1. Ta₂Si (tantalum silicide) (I4/mcm), (211) slab: r2SCAN meta-GGA surface energy per unit area 2.72 J m⁻²